With r2SCAN, we obtain for Sn₄S₇O (space group R3) (remark: doubtful) an imaginary part of the refractive index at 589 nm of 1.496.
With HSE12s, we obtain for Ni substituting for Ir in CaMnIrGe2 (space group I-4m2) (20% Ni) a N(E) within ~0.4 eV of EF of 0.324 states/eV per atom, a spin polarisation of the electronic states near the Fermi level of 13.70 %, a total spin moment per cell of 20.73 μ_B and a highest spin moment of any atom of 4.317 μ_B.
With r²SCAN+rVV10, we obtain for rock-salt PbPo(110) (7.0 Å thin film) an E_surf of 0.58 J m⁻².
With HSE12, we obtain for AgPdCa (space group Imma) a calculated band gap of 0.00 eV.
With PBEsol, we obtain for Ga_Si (site 1 of 2) in NiBa₂Si₃ (space group P6̄2m) (1/18 substitution) a N(E) within ~0.4 eV of EF of 0.418 states/eV per atom.
Calculations on Au_Pd in Sn₄PdPtCa₂ (space group Amm2) (1/4 substitution) with r²SCAN+SOC (remark: doubtful: it includes the strain energy of another functional's geometry) yield a substitution energy of 0.70 eV.
Calculations on W₂NbS₃Te₂Se (space group Cm) with rVV10 yield a ΔHf of -0.60 eV atom⁻¹.
With HSE06, we obtain for the (001) surface of K2MoO2S2 (space group C2/c) (8.2 Å film) an EA of 3.03 eV.
With revPBE0, we obtain for Br_S (site 2 of 3) in gamma-Li₃PS₄ (1/16 substitution) a calculated maximum gap around the Fermi energy of 2.452 eV, a calculated E_gap (HOMO-LUMO) of 2.452 eV, a total spin moment per cell of 1 μ_B and a highest spin moment of any atom of 0.283 μ_B.
With optB88-vdW, we obtain for a two-dimensional crystal of SnIrS₄ (space group P2/m) (layer count 1) a N(E) within ~0.2 eV of EF of 0.902 states/eV per atom.
Calculations on BiFeO₄ (space group Cmmm) with LDA yield a N(E) within ~0.4 eV of EF of 0.348 states/eV per atom, a spin polarisation of the electronic states near the Fermi level of -1.28 % and a highest spin moment of any atom of 3.848 μ_B.
Calculations on GaRhRuTa(100) (space group I4̄m2) (10.3 Å thin film) with HISS (remark: doubtful: it includes the strain energy of another functional's geometry) yield an E_surf of 2.91 J m⁻².